Relaxed structures from a DFT study of Ti at the Σ17 (530)[001] symmetric tilt grain boundary in bcc Mo

They can include metastable forms and reference structures, such as a clean host or a free molecule. Learned potentials proposed many of the starting structures, and made any amorphous part.

A bicrystal and its third vector (Mo143Ti), relaxed in r2SCAN:
144
Lattice="9.4523 0 0.0013 4.7262 9.186 -0.0026 0.0036 -0.0094 26.3703" pbc="T T T"
Mo 3.284 4.905 0.522
Mo 6.434 4.905 0.522
Mo 9.586 4.904 0.522
Mo 4.806 7.103 0.637
Mo 11.11 7.103 0.647
Mo 7.959 7.104 0.651
Mo 2.117 0.151 1.607
Mo 5.268 0.153 1.607
Mo 8.418 0.151 1.607
Mo 3.646 2.292 1.948
Mo 6.797 2.292 1.949
Mo 9.948 2.293 1.946
Mo 5.047 4.445 2.578
Mo 8.198 4.443 2.577
Mo 11.349 4.442 2.579
Mo 3.484 6.642 3.043
Mo 6.636 6.641 3.044
Mo 9.786 6.64 3.04
Mo 5.148 8.76 3.643
Mo 8.299 8.761 3.65
Mo 11.449 8.76 3.649
Mo 1.991 1.771 4.179
Mo 5.142 1.776 4.177
Mo 8.291 1.773 4.179
Mo 3.542 3.921 4.697
Mo 6.694 3.92 4.697
Mo 9.843 3.919 4.699
Mo 5.114 6.083 5.239
Mo 8.265 6.081 5.233
Mo 11.414 6.081 5.235
Mo 6.7 8.232 5.798
Mo 9.848 8.233 5.787
Mo 12.997 8.234 5.798
Mo 3.55 1.221 6.318
Mo 6.7 1.218 6.318
Mo 9.851 1.212 6.319
Mo 1.966 3.372 6.863
Mo 5.118 3.374 6.871
Mo 8.27 3.371 6.866
Mo 3.549 5.538 7.394
Mo 6.697 5.537 7.394
Mo 9.848 5.546 7.407
Mo 8.274 7.696 7.943
Mo 11.439 7.694 7.94
Mo 5.126 7.691 7.952
Mo 1.972 0.669 8.488
Mo 5.124 0.654 8.491
Mo 8.276 0.668 8.491
Mo 3.521 2.828 9.009
Mo 6.679 2.823 9.01
Mo 9.827 2.808 9.011
Mo 5.099 5.017 9.543
Mo 8.243 5.001 9.536
Mo 11.406 4.998 9.531
Mo 6.771 7.133 10.146
Ti 9.916 7.136 10.171
Mo 13.054 7.132 10.151
Mo 0.471 0.138 10.611
Mo 3.615 0.16 10.615
Mo 6.774 0.156 10.61
Mo 1.871 2.284 11.236
Mo 5.024 2.302 11.228
Mo 8.171 2.283 11.243
Mo 3.406 4.435 11.584
Mo 6.555 4.436 11.583
Mo 9.716 4.446 11.577
Mo 5.446 6.665 12.544
Mo 11.75 6.661 12.544
Mo 8.594 6.654 12.593
Mo 6.957 8.859 12.668
Mo 10.101 8.871 12.657
Mo 13.263 8.865 12.672
Mo 4.603 4.263 13.707
Mo 7.751 4.251 13.71
Mo 10.903 4.262 13.706
Mo 3.089 2.059 13.816
Mo 6.234 2.063 13.829
Mo 9.39 2.066 13.817
Mo 5.769 9.014 14.794
Mo 8.922 9.017 14.796
Mo 12.068 9.014 14.799
Mo 4.237 6.874 15.135
Mo 7.39 6.874 15.132
Mo 10.538 6.875 15.139
Mo 2.838 4.721 15.762
Mo 5.989 4.721 15.766
Mo 9.139 4.72 15.766
Mo 4.402 2.524 16.225
Mo 7.552 2.523 16.227
Mo 10.702 2.524 16.224
Mo 2.736 0.404 16.832
Mo 5.886 0.406 16.835
Mo 9.036 0.406 16.833
Mo 5.892 7.389 17.363
Mo 9.044 7.39 17.363
Mo 12.194 7.389 17.365
Mo 4.341 5.243 17.884
Mo 7.493 5.244 17.883
Mo 10.644 5.243 17.884
Mo 2.77 3.083 18.421
Mo 5.921 3.082 18.422
Mo 9.072 3.083 18.424
Mo 1.188 0.93 18.976
Mo 4.338 0.93 18.976
Mo 7.49 0.93 18.976
Mo 4.336 7.95 19.503
Mo 7.486 7.95 19.503
Mo 10.638 7.95 19.504
Mo 5.918 5.791 20.056
Mo 9.069 5.792 20.056
Mo 12.22 5.791 20.057
Mo 4.34 3.626 20.583
Mo 7.491 3.625 20.582
Mo 10.642 3.626 20.583
Mo 2.757 1.473 21.135
Mo 5.908 1.473 21.137
Mo 9.059 1.473 21.136
Mo 5.911 8.498 21.674
Mo 9.062 8.498 21.675
Mo 12.213 8.498 21.676
Mo 4.36 6.352 22.195
Mo 7.511 6.352 22.195
Mo 10.662 6.352 22.197
Mo 2.793 4.15 22.725
Mo 5.944 4.151 22.726
Mo 9.095 4.15 22.726
Mo 1.126 2.032 23.334
Mo 4.277 2.032 23.334
Mo 7.427 2.033 23.334
Mo 7.416 9.021 23.793
Mo 10.566 9.02 23.795
Mo 13.717 9.021 23.795
Mo 6.017 6.868 24.424
Mo 9.167 6.868 24.424
Mo 12.318 6.868 24.425
Mo 4.488 4.728 24.764
Mo 7.639 4.729 24.765
Mo 10.79 4.729 24.766
Mo 2.448 2.493 25.731
Mo 5.598 2.493 25.729
Mo 8.749 2.492 25.731
Mo 4.076 0.292 25.85
Mo 7.227 0.293 25.85
Mo 0.926 0.291 25.851

A bicrystal and its third vector (Mo47Ti), relaxed in r2SCAN:
48
Lattice="3.1508 0 0.0005 -1.5754 9.186 -0.0106 0.0043 -0.0296 26.3766" pbc="T T T"
Mo 0.136 4.915 0.521
Mo 1.668 7.106 0.656
Mo 2.111 0.15 1.604
Mo 0.492 2.294 1.941
Mo 1.9 4.44 2.575
Mo 0.335 6.64 3.046
Mo -1.155 8.761 3.646
Mo 1.991 1.767 4.18
Mo 0.393 3.915 4.695
Mo 1.962 6.077 5.233
Mo 0.397 8.225 5.798
Mo 0.4 1.218 6.321
Mo 1.967 3.363 6.86
Mo 0.399 5.537 7.4
Mo -1.164 7.693 7.934
Mo 1.972 0.65 8.495
Mo 0.371 2.825 9.011
Mo 1.958 4.973 9.526
Ti 0.47 7.129 10.163
Mo 0.466 0.164 10.625
Mo 1.873 2.273 11.239
Mo 0.272 4.444 11.585
Mo -0.86 6.635 12.587
Mo 0.641 8.84 12.663
Mo 1.453 4.216 13.716
Mo -0.044 2.031 13.804
Mo -0.526 8.986 14.803
Mo 1.088 6.841 15.138
Mo -0.312 4.684 15.769
Mo 1.25 2.49 16.229
Mo 2.735 0.371 16.839
Mo -0.413 7.357 17.365
Mo 1.189 5.212 17.889
Mo -0.381 3.053 18.427
Mo 1.187 0.9 18.981
Mo 1.183 7.919 19.508
Mo -0.384 5.764 20.06
Mo 1.188 3.597 20.588
Mo 2.754 1.447 21.14
Mo -0.393 8.471 21.678
Mo 1.209 6.325 22.202
Mo -0.36 4.126 22.73
Mo 1.123 2.008 23.339
Mo 1.11 8.998 23.795
Mo -0.284 6.842 24.433
Mo 1.336 4.703 24.77
Mo 2.443 2.462 25.741
Mo 0.919 0.264 25.852
